DFT results

Calculations on a top Hf atom (originally bonded to already come out onto the surface, 6.3 Å from its site, and has 6 F) on fluorinated m-HfO2(-111), F areal density 18.3 × 10¹⁴ cm⁻² (in a rebuilt form of the surface, 1.31 nm² cell) with r²SCAN+rVV10 (remark: the surface has many rebuilt forms, and lower ones may exist; the surface is metastable, as it has a lower form) yield a Bader charge of the Hf atom of 2.85 e and a shortest Hf–surface bond length of 2.19 Å.
Calculations on a top Hf atom (originally bonded to 5 O) carrying 4 hfac (the surface has 4 H on its O atoms) on bare amorphous HfO2 (1.19 nm² cell) with r²SCAN+rVV10 (remark: a state may be metastable; crowded by its periodic images; one patch of a glass that a learned potential made) yield a Bader charge of the Hf atom of 2.78 e, a total ligand charge from Bader analysis of -3.05 e, a Hf atom outward displacement of 3.29 Å, a shortest Hf–surface bond length of 2.07 Å and a remaining surface coordination of the Hf atom, ligands excluded of 2.
Calculations on the added Hf atom (originally bonded to 6 F) carrying 2 NH3 on HfF4(100) with one added HfF4 unit (1.52 nm² cell) with r²SCAN+rVV10 yield a Bader charge of the Hf atom of 2.85 e, a total ligand charge from Bader analysis of 0.27 e, a Hf atom outward displacement of 0.01 Å, a shortest Hf–surface bond length of 2.00 Å and a remaining surface coordination of the Hf atom, ligands excluded of 4.
Calculations on the added Hf atom (originally bonded to 6 F) carrying 1 H (the surface has 1 F fewer) on HfF4(100) with one added HfF4 unit (1.52 nm² cell) with r²SCAN+rVV10 yield a Bader charge of the Hf atom of 2.84 e, a Hf atom outward displacement of -0.50 Å, a shortest Hf–surface bond length of 1.97 Å and a remaining surface coordination of the Hf atom, ligands excluded of 4.
Calculations on a top Hf atom (originally bonded to 6 F) carrying 4 CH3 (the surface has 4 F fewer) on a-HfOF2 (1.39 nm² cell) with r²SCAN+rVV10 (remark: one site of one small amorphous model) yield a Bader charge of the Hf atom of 2.44 e, a total ligand charge from Bader analysis of -2.14 e, a Hf atom outward displacement of -0.02 Å, a shortest Hf–surface bond length of 2.10 Å and a remaining surface coordination of the Hf atom, ligands excluded of 2.
Calculations on hafnium substituting for arsenic in α-arsenic selenide (on the 4e site with 3 Se neighbours at a mean 2.42 Å) with r²SCAN+rVV10 (remark: this charge state isn't settled) yield a hafnium Bader net charge at a total defect charge of -1 of 2.02 e.
Calculations on hafnium substituting for titanium in tetragonal perovskite PTO with r²SCAN yield a hafnium Bader net charge at a total defect charge of 0 of 2.64 e.